Computed values

* AlN, N interstitial adjacent to Y substituting for Al, charge 0, spin 1/2, about Cs symmetry, nucleus: Al with 4 N at 1.79 to 1.88 Å, 1.79 Å from the atom with the most spin, mean of 2 alike: HSE quadrupole coupling constant CQ(²⁷Al) 5.43 MHz, asymmetry of the EFG tensor 0.79, spin density integrated over the atom's Voronoi cell 0.020 electrons, s contribution to the site's PAW-sphere spin magnetisation 0.004 electrons, p-projected spin magnetization within the atom's PAW sphere 0.011 electrons, d-orbital spin population in the atom's PAW sphere 0.008 electrons
* α-Al2O3, Ni substituting for Al, charge -1, spin 1, about C3 symmetry, nucleus: Al with 6 O at 1.89 to 1.94 Å, 2.62 Å from the atom with the most spin: HSE quadrupole coupling constant CQ(²⁷Al) 1.35 MHz, asymmetry of the EFG tensor 0.00, spin density integrated over the atom's Voronoi cell -0.002 electrons, p-projected spin magnetization within the atom's PAW sphere -0.001 electrons